{"compound": "LaTaGe", "system": "(100) thin film, thickness ≈ 8 Å, indices referred to the ordered cell, Y substituted for the outermost La", "method": "HSE06", "remark": "doubtful: this k-mesh is coarse for a metal", "work function [eV]": 3.84}
{"compound": "Ca2CdO3", "space_group": "P-3m1", "system": "(10-10) surface, 8.8 Å film", "method": "LDA", "electron affinity [eV]": 2.55}
{"compound": "SrCaRh2Ge2", "space_group": "P4mm", "method": "vdW-DF3-opt1", "elastic constant C33 [GPa]": 58.51, "elastic constant C44 [GPa]": 33.74, "Poisson's ratio (Hill average)": 0.242}
{"compound": "Ca6GaAu7", "space_group": "P1", "system": "intermediate pair configuration", "method": "r²SCAN", "remark": "doubtful: the cells may differ in a second way, such as a distortion that only some of them made, so their differences needn't come from the stated change", "interaction energy of the pair (negative for attraction) [eV]": -0.236}